DFT results

Crystal & Symmetry & Theory & Result \\
\hline
CuGaSeTe & I2$_1$2$_1$2$_1$ & r²SCAN & length of lattice vector a 5.819 Å; cell length b 5.845 Å; c 11.54 Å; ρ 5.752 g/cm^3; average nearest-neighbour interatomic distance 2.475 Å; distance from gallium to the closest atom in its first coordination shell 2.471 Å \\
TaNbAsP & Pc & r²SCAN & length of lattice vector a 4.801 Å; cell length b 4.794 Å; c 6.264 Å; ρ 9.465 g/cm^3; average nearest-neighbour interatomic distance 2.558 Å; conventional-cell β 112.5 deg \\